Simulation summary

A substitutional scandium impurity at the aluminum site in In₃AlAs₄ (P-43m, #215) (atomically ordered alloy) was studied in HSE, where its nearest-neighbour distance d_NN of Sc (neighbour: As), charge 0 equals 2.63 Å and its off-centre displacement of the Sc atom at charge 0 equals 0.01 Å.